Calculated properties

HfPdZn2 (F-43m) by HSE06 → density of states N(E) averaged over approximately EF ± 0.2 eV 0.317 states/eV per atom, Fermi velocity averaged over the Fermi surface 6.028 10⁵ m/s, Hill-averaged shear modulus GH 31.66 GPa, Hill Young's modulus EH 87.91 GPa, elastic tensor component C11 145.5 GPa, elastic tensor component C12 124.2 GPa